Simulation summary

alpha-quartz silica (P3₂21, No. 154), sulfur–tin defect pair (S_O–Sn_Si), net magnetization 1 μB (q = +3), 0 μB (q = +2), metastable geometry for q = +3; DD-r2SCAN (remark: it has rearranged away from the named sites; one charge is never the lowest (negative U); an unsure charge correction); configuration-coordinate difference ΔQ between the q = +3 and q = +2 equilibrium geometries: 4.08 amu^½ Å; largest atomic displacement between the +3 and +2 charge states: 0.30 Å
hexagonal vanadium disilicide (P6₂22, No. 180), hydrogen–vacancy defect pair (Hᵢ–Vac_V); LAK + defect scattering theory (remark: not checked against measurements; only the initial slope, as a whole at.% may add far less); Δρ0,avg/c in the dilute limit: 72.5 μΩ cm per at.%